First-principles data

HfMnAu$_{4}$ in P4/mmm, no. 123, at 4 GPa | r²SCAN | net spin moment 0.7 μB/atom
cesium sodium iron chloride double perovskite in Fm$\bar{3}$m, no. 225 | PBEsol+U | net spin moment 0.5 μB/atom
MoTe$_{3}$S$_{8}$ in R$\bar{3}$m, no. 166 | HISS | net spin moment 0.2 μB/atom
MnPd$_{2}$PtO$_{6}$ in Cmmm, no. 65, -0.75% biaxial strain in the (001) plane | GGA-PBEsol | net spin moment 0.4 μB/atom
Sc3Zr2TiCo6 in Cmmm | TM | net spin moment 0.3 μB/atom
Co$_{2}$FeAl in Fm$\bar{3}$m, no. 225, -1.5% uniaxial strain along [111] | GGA-PBEsol | net spin moment 1.2 μB/atom [experiment: unstrained Co2FeAl (Fm-3m): saturation moment per atom = 1.32 μB (low temperature compared to Tc, SQUID magnetometry)]
Mn2C in I4/mcm | mBEEF | net spin moment 1.4 μB/atom
LaMnSi in P4/nmm, no. 129 | rVV10 | net spin moment 0.6 μB/atom [experiment: saturation moment per atom = 0.08 μB (PbFCl type)]
WPt$_{2}$Ni in I4/mmm, no. 139, on the lattice of TaPt2Ni | r²SCAN | net spin moment 0.0 μB/atom
tetrataenite (NiFe), +0.5% biaxial strain in the (110) plane | vdW-DF2 | net spin moment 1.6 μB/atom [experiment: unstrained Fe0.5Ni0.5 (alloy, Fm-3m): saturation moment per atom = 1.56 μB (single crystal, 300 K, disordered, volume magnetization)]
TiV2S4Se2 in P-3m1, on the lattice of TiSn2S4Se2 | HSE | net spin moment 0.3 μB/atom
ScTiMn$_{4}$ in F$\bar{4}$3m, no. 216 | GGA-PBEsol | net spin moment 0.3 μB/atom